With r²SCAN, we obtain for Zn(OH)2 (zinc(II) hydroxide) (space group P2_12_12_1) (at 300 kelvin) a median mean free path Λ of thermal energy carriers of 57 nm, a median group speed of heat-conducting phonon modes of 2.1 km s⁻¹ and a median relaxation time τ of the heat carriers of 23 ps. Calculations on NiP (nickel monophosphide) (space group Pbca) with r2SCAN+SOC (remark: The undoped crystal's own electrons and holes change the coefficient by 10 μV/K or more up to 10²¹ per cm³ at 300 K, up to 10²¹ at 600 K and up to 10²¹ at 900 K, and the second set's often at heavier doping and lower temperature too. Those values, of which some even have their sign reversed, hang on the overlap, and on giving electrons and holes the same relaxation time. r2SCAN can close a real gap. HSE06 gives these bands no gap) yield a relaxation-time-normalized electrical conductivity of the undoped crystal parallel to the a axis at 300 K of 120 ×10¹⁸ per Ω m s, a relaxation-time-normalized electrical conductivity of the undoped crystal parallel to the a axis at 600 K of 130 ×10¹⁸ per Ω m s, a relaxation-time-normalized electrical conductivity of the undoped crystal parallel to the a axis at 900 K of 140 ×10¹⁸ per Ω m s, a σ_b/τ (undoped, 300 K) of 160 ×10¹⁸ per Ω m s, a σ_b/τ (undoped, 600 K) of 170 ×10¹⁸ per Ω m s and a σ_b/τ (undoped, 900 K) of 190 ×10¹⁸ per Ω m s.